Simulation summary

We ran ωB97X-D3(BJ) on gaseous WI3⁻ (quintet, anion of: tungsten triiodide) and found that its W Hirshfeld charge is 0.02 e, its Hirshfeld q$_{min}$(I) is -0.35 e, its highest Hirshfeld charge on any I atom is -0.32 e, its integrated spin density on the W atom (Hirshfeld partitioning) is 3.47, its minimum Hirshfeld atomic spin population ρ$_{s}$(I) is 0.15 and its highest Hirshfeld-partitioned spin population at a single I center is 0.19.

When gaseous WCl(NH2) (name: amidochlorotungsten) is calculated with ωB97X-D3(BJ) (remark: a ground state's spin is unsure), the W Hirshfeld charge is 0.34 e, the Cl Hirshfeld charge is -0.25 e, the sum of Hirshfeld atomic charges in the amido ligand is -0.10 e, the integrated spin density on the W atom (Hirshfeld partitioning) is 3.78, the integrated spin density on the Cl atom (Hirshfeld partitioning) is 0.13 and the Hirshfeld spin population of the amido group is 0.10.

When gaseous WSF2 (name: difluorosulfidotungsten) is calculated with ωB97X-D3(BJ), the W Hirshfeld charge is 0.50 e, the S Hirshfeld charge is -0.16 e and the partial charge per F atom (Hirshfeld) is -0.17 e.

We ran ωB97X-D3(BJ) on gaseous WO2Br2⁻ (doublet, anion of: dibromodioxotungsten) and found that its W Hirshfeld charge is 0.47 e, its partial charge per O atom (Hirshfeld) is -0.42 e, its partial charge per Br atom (Hirshfeld) is -0.31 e, its integrated spin density on the W atom (Hirshfeld partitioning) is 0.79, its Hirshfeld spin population on each O atom is 0.02 and its Hirshfeld spin population on each Br atom is 0.09.

We ran ωB97X-D3(BJ) on gaseous WOCl4(SMe2)⁺ (doublet, in loosely held pieces, cation of: tetrachloro(dimethyl sulfide)oxotungsten) (remark: DFT may falsely share the charge between the ion's pieces) and found that its W Hirshfeld charge is 0.70 e, its O Hirshfeld charge is -0.21 e, its Hirshfeld q$_{min}$(Cl) is -0.11 e, its highest Hirshfeld charge on any Cl atom is -0.01 e, its integrated spin density on the W atom (Hirshfeld partitioning) is 0.00 and its integrated spin density on the O atom (Hirshfeld partitioning) is 0.00.

When gaseous WFCl⁺ (quartet, cation of: chlorofluorotungsten) is calculated with ωB97X-D3(BJ), the W Hirshfeld charge is 0.98 e, the F Hirshfeld charge is -0.09 e, the Cl Hirshfeld charge is 0.11 e, the integrated spin density on the W atom (Hirshfeld partitioning) is 2.96, the integrated spin density on the F atom (Hirshfeld partitioning) is 0.03 and the integrated spin density on the Cl atom (Hirshfeld partitioning) is 0.01.

We ran ωB97X-D3(BJ) on gaseous W(tBu)F5 (name: (tert-butyl)pentafluorotungsten) and found that its W Hirshfeld charge is 0.91 e, its net charge on the tert-butyl ligand from Hirshfeld population analysis is 0.00 e, its Hirshfeld q$_{min}$(F) is -0.19 e and its highest Hirshfeld charge on any F atom is -0.17 e.

We ran ωB97X-D3(BJ) on gaseous WF6(NMe3)⁻ (doublet, in loosely held pieces, anion of: hexafluoro(trimethylamine)tungsten) and found that its W Hirshfeld charge is 0.70 e, its Hirshfeld q$_{min}$(F) is -0.29 e, its highest Hirshfeld charge on any F atom is -0.26 e, its integrated spin density on the W atom (Hirshfeld partitioning) is 0.78, its minimum Hirshfeld atomic spin population ρ$_{s}$(F) is 0.02 and its highest Hirshfeld-partitioned spin population at a single F center is 0.06.